- Ba3Mo2O8 (space group C2/c): r²SCAN net magnetization 0.0 μB per atom